Computed values

Interstitial N in BN [F-43m] (charge +1, spin 1, about D2d symmetry, nucleus: B with 4 N at 1.54 to 1.57 Å, 3.6 Å from the atom with the most spin, mean of 8 alike) was studied in PBEsol on HSE06 geometries, where its isotropic ¹¹B hyperfine coupling a equals 3.28 MHz, its axial ¹¹B hyperfine coupling b (A∥ = a + 2b) equals 0.82 MHz, its quadrupole coupling eQVzz/h of ¹¹B equals -0.20 MHz and its net spin on the atom (in its Voronoi cell) equals 0.010 electrons.